Calculated properties

- Ta2TiC2Si in I4mm, neutral Ti vacancy, 30-atom cell, from the pure elements: GGA-PBEsol formation energy 6.50 eV
- Cd7HgSe7Te in Cm, neutral Se vacancy (site 6 of 7), 32-atom cell, from the pure elements: GGA-PBEsol formation energy 1.87 eV
- BaAgZn₂ in R3̄m, no. 166, neutral Zn_Ag defect, relative to the pure elements, supercell of 32 atoms: WC (remark: doubtful: it includes the strain energy of another functional's geometry) formation energy 0.11 eV
- Mg2Pb5S4Se3 in R3m, neutral Se interstitial, 42-atom cell, from the pure elements: HSE06 hybrid DFT formation energy 1.50 eV
- Ga3Al5N4P4 in Pm, neutral Ga vacancy (next to 3 N), 32-atom cell, from the pure elements: optB86b-vdW (remark: doubtful: it includes the strain energy of another functional's geometry) formation energy 3.54 eV
- BaSbAsO₆ in P312, no. 149, neutral Hᵢ defect, relative to the pure elements, supercell of 27 atoms: DFT-LDA (remark: doubtful: it includes the strain energy of another functional's geometry) formation energy 0.76 eV
- SnGeSi4N8 in I-4, neutral Si interstitial, 56-atom cell, from the pure elements: HSE06 hybrid DFT (remark: doubtful: two programs disagree under PBEsol) formation energy 5.85 eV
- TaMo₄S₁₀ in Cm, no. 8, neutral Vac_S defect (site 6 of 10), relative to the pure elements, supercell of 30 atoms: rVV10 formation energy 3.01 eV
- Ba2Pd3AgIn4 in C222, neutral Ba vacancy, 30-atom cell, from the pure elements: r²SCAN+SOC (remark: doubtful: it includes the strain energy of another functional's geometry) formation energy 3.08 eV
- In₅GaP₃As₃ in Pm, no. 6, neutral Ga_P defect (site 2 of 3), relative to the pure elements, supercell of 24 atoms: PET-OMAD-S (machine-learned potential) formation energy 1.94 eV
- Ca2Ir2Al3 in C2/m, neutral Ca vacancy, 28-atom cell, from the pure elements: SevenNet-0 (machine-learned potential) formation energy 2.27 eV
- CrCo7 in Fm-3m, neutral Cr-on-Co antisite (next to 10 Co and 2 Cr), 32-atom cell, Cr-rich: r2SCAN meta-GGA (remark: doubtful) formation energy 0.44 eV
- Ti2CoNiSi2 in Pmc21, neutral Co-on-Ni antisite, 24-atom cell, from the pure elements: r²SCAN+rVV10 (remark: doubtful: it includes the strain energy of another functional's geometry) formation energy 0.27 eV
- HfPd3Ga2 in P-3m1, neutral Pd vacancy (next to 7 Ga, 1 Hf and 6 Pd), 36-atom cell, from the pure elements: rMS-RPBEl (remark: doubtful: it includes the strain energy of another functional's geometry) formation energy 1.42 eV
- Cu2In in Fd-3m, neutral Cu vacancy, 24-atom cell, In-rich: r2SCAN meta-GGA (remark: doubtful) formation energy 1.08 eV
- Ag₂SnTe₃ in Cc, no. 9, neutral Snᵢ defect, relative to the pure elements, supercell of 36 atoms: GGA-PBEsol formation energy 0.52 eV
- Fe₆CoPtNi₄ in Cm, no. 8, neutral Ni_Fe defect (site 2 of 6), relative to the pure elements, supercell of 36 atoms: r2SCAN meta-GGA formation energy -0.15 eV
- Nb8V in I4/mmm, neutral Nb vacancy (14-fold site), 27-atom cell, V-rich: PET-OMat-S (machine-learned potential) formation energy 2.80 eV
- shandite Co3Sn2Se2 in R-3m, neutral Co-on-Se antisite, 28-atom cell, from the pure elements: HSE06 hybrid DFT (remark: doubtful: it includes the strain energy of another functional's geometry) formation energy 2.04 eV
- ordered Rb₀.₈K₀.₂I in Immm, no. 71, neutral Kᵢ defect, relative to the pure elements, supercell of 30 atoms: r2SCAN meta-GGA formation energy 1.83 eV
- Ca₄Pt₃ in R3̄m, no. 166, neutral Vac_Pt defect (site 2 of 2), supercell size: 28 atoms, chemical potential limit: Pt-rich: N12 (remark: doubtful: it includes the strain energy of another functional's geometry) formation energy 1.79 eV
- PbSnS₂ in P3m1, no. 156, neutral Vac_S defect (next to 3 Pb), relative to the pure elements, supercell of 36 atoms: rVV10 formation energy 2.20 eV
- RhBiS₂ in R3̄m, no. 166, neutral S_Rh defect, relative to the pure elements, supercell of 28 atoms: r²SCAN+SOC (remark: doubtful: it includes the strain energy of another functional's geometry) formation energy 3.28 eV
- Cu₃Zn in C2/m, no. 12, neutral Vac_Zn defect, supercell size: 32 atoms, chemical potential limit: Zn-rich: GGA-PBEsol (remark: doubtful) formation energy 1.58 eV